First-principles data

We ran PBEsol on randomly distributed substitutional Co on Cu sites in cubic copper (Cu) (#225) (12.0 per 100 host sites, ferromagnetic initial configuration) (remark: from only two cells) and found that its typical spacing from one cobalt atom to the closest other cobalt atom is 2.41 Å, its typical nearest-neighbor distance from Co to Cu is 2.48 Å and its typical spacing from one copper atom to the closest other copper atom is 2.49 Å.